Calculated properties

GGA-PBEsol run on Pb2AlBiO6 (Fm-3m) finished: electron effective mass = 0.22 m0
r²SCAN run on Pt2PdFe9 (P4/mmm), -1% uniaxial strain along [001] finished: net spin moment = 2.26 μB per atom
MACE-MPA-0 (machine-learned potential) run on In4N3P (Cm) finished: V/N = 18.2 Å^3/atom
DFT-LDA run on Ag2InSn (P21/m) finished: density of states within about 0.4 eV of the Fermi energy = 0.344 states/eV per atom
MS0 run on BaTl2Se2O8 (R-3m) finished: electron effective mass = 0.57 m0
r²SCAN run on YSc2In3N6 (Cm) (remark: doubtful: it includes the strain energy of another functional's geometry) finished: heat of formation = -1.01 eV per atom
rSCAN run on Ga4B2As5Sb (P3m1) (remark: doubtful: it includes the strain energy of another functional's geometry) finished: heat of formation = -0.07 eV per atom
vdW-DF3-opt1 run on Zr2SiC (P63/mmc) finished: density of states within about 0.2 eV of the Fermi energy = 0.357 states/eV per atom
GGA-PBEsol run on LiVTe2 (P-3m1) finished: calculated band gap Eg = 0.00 eV
rVV10 run on C2N2O6S2 (C2/c), at 6 GPa finished: calculated minimum direct band gap = 3.578 eV
GGA-PBEsol run on CaIn2Pb (P4/mmm) finished: elastic tensor component C13 = 33.45 GPa, elastic tensor component C33 = 66.71 GPa, elastic tensor component C44 = 20.74 GPa, Hill-averaged Poisson ratio = 0.312, longitudinal acoustic velocity (polycrystalline average) = 3.026 km/s, S-wave velocity of the polycrystalline material = 1.582 km/s
HSE06@PBE run on Mg2CdZnO4 (Pm), [100] axis strained uniaxially by +0.8% finished: calculated band gap Eg = 2.95 eV